Simulation summary

compound	symmetry	system	functional	remark	result
TaCo4Ga3	I4/mmm	(100) surface, 10.2 Å film	DFT-r2SCAN	-	surface energy 1.96 J/m²
ordered CdS0.25Se0.75(0 1 0) surface	C2/m	7.9 Å thin film	DFT-HSE06	doubtful: it includes the strain energy of another functional's geometry	surface energy 0.47 J/m²
SrY3In2 intermetallic	Pmc2_1	(1 1 0) facet, 9.3 Å thin film	BLYP	-	work function 2.41 eV
lanthanum nickel tin phosphide LaNi2SnP	P4/nmm	(1 0 0) facet, 4.3 Å thin film	DFT (LDA)	-	theoretical band gap 0.00 eV
FeGe2	-	(100) film, about 9 Å thick, with Pb for the outermost Ge	HISS	-	theoretical band gap 0.00 eV
Ti2FeIn intermetallic	P4/mmm	-	DFT-HSE06	doubtful: it includes the strain energy of another functional's geometry	formation energy 0.04 eV per atom
Ag4Al5 intermetallic	P-1	-	HSE12	-	density of states within about 0.2 eV of the Fermi level 0.243 states/eV per atom
In2PBi(1 1 0) surface	I-42d	6.7 Å thin film	DFT-r2SCAN	-	surface energy 0.50 J/m²
LiCeSn2 intermetallic	Cmcm	(0 0 1) facet, 6.8 Å thin film	DFT-PBEsol	-	theoretical band gap 0.00 eV
scandium nickel silicide Sc2Ni3Si	P6_3/mmc	(10-10) facet, 12.8 Å thin film	HSE12	-	density of states within about 0.2 eV of the Fermi level 0.381 states/eV per atom
AuTi4SiN2	P-6m2	As_Si defect, site fraction 1/4	DFT-PBEsol	-	density of states within about 0.4 eV of the Fermi level 0.553 states/eV per atom
tungsten arsenide WAs2	Cmc2_1	(0 1 0) facet, 5.9 Å thin film	DFT-HSE06	doubtful: it includes the strain energy of another functional's geometry	surface energy 1.08 J/m²
Ir2CoZn intermetallic	P4mm	(1 1 0) facet, 7.6 Å thin film	HSEsol	-	theoretical band gap 0.00 eV
Sr2Ir3PtGa4 intermetallic	P-4m2	-	r2SCAN+D3(BJ)	-	density of states within about 0.4 eV of the Fermi level 0.348 states/eV per atom
Te6AsP7	Pm	-	rev-vdW-DF2	-	density 5.372 g/cm³; mean distance to the nearest neighbour 2.565 Å; lattice constant a 6.680 Å; lattice constant b 3.861 Å; lattice constant c 12.89 Å; β of the conventional cell 100.7 °
ordered Ga0.75Al0.25P0.5Sb0.5	C2	Te_P defect, site fraction 1/8	DFT-HSE06	-	theoretical widest gap near the Fermi level 1.489 eV; theoretical gap between filled and empty levels 0.000 eV
RhPt2Zn4 intermetallic	I4/mmm	Pt_i^{0} defect, 28-atom supercell	vdW-DF-cx	-	density of states within about 0.4 eV of the Fermi level 0.267 states/eV per atom
Cd2MgSSe2(1 0 0) surface	Cmc2_1	12.6 Å thin film	DFT-HSE06	-	ionization potential 6.78 eV
ordered TiW0.5Mo0.5Te4	Pmm2	Ta_Mo defect, site fraction 1/4	DFT (LDA)	doubtful: it includes the strain energy of another functional's geometry	substitution energy -0.23 eV
Mg2SiO4	P-3m1	Ta substituting for Mg (site 1 of 2), 1 in 8	DFT-PBEsol	-	net spin moment of the cell 2.932 μB
In2AlPAs2	P3m1	Si substituting for As (site 3 of 4), 1 in 16	DFT-HSE06	doubtful	theoretical widest gap near the Fermi level 0.854 eV
lead iodide PbI2	P3m1	2D slab, number of layers: 4	DFT-r2SCAN	-	ionization potential 6.42 eV
ordered Cs0.5Rb0.5BiS2	C2	-	DFT-PBEsol	-	volume 34.6 Å³ per atom
AlGa2NP2(1 0 0) surface	I-4m2	5.5 Å thin film	DFT-r2SCAN	-	electron affinity 4.64 eV
ScPtIn2 intermetallic	Cmcm	(0 0 1) facet, 15.1 Å thin film	DFT-r2SCAN	-	density of states within about 0.2 eV of the Fermi level 0.473 states/eV per atom
VCrB2	Amm2	-	r2SCAN+SOC	-	density of states within about 0.4 eV of the Fermi level 0.498 states/eV per atom
MnWPtNi intermetallic	Pmmm	-	PBEsol+DMFT	-	largest lasting moment of a d shell in the paramagnet 1.035 μB; largest instantaneous moment of a d shell 2.222 μB; mass enhancement of the quasiparticles 1.918
calcium manganese fluoride CaMnF6	Fm-3m	(0 0 1) facet, 4.0 Å thin film	PBEsol+U	-	largest spin moment on one atom 2.840 μB
InKGe2O6(0 0 1) surface	C2/c	8.2 Å thin film	DFT (LDA)	doubtful: it includes the strain energy of another functional's geometry	surface energy 1.33 J/m²
gold tin antimonide Au2SnSb	R-3m	(11-20) facet, 14.2 Å thin film	r2SCAN+SOC	-	density of states within about 0.2 eV of the Fermi level 0.487 states/eV per atom
ordered Ga0.6Al0.4As0.6Sb0.4(0 1 0) surface	Cm	6.2 Å thin film	r2SCAN+rVV10	-	ionization potential 5.19 eV
Sc5Ni4Zn	P4/mmm	(101) surface, 12.4 Å film	DFT-r2SCAN	-	work function 3.74 eV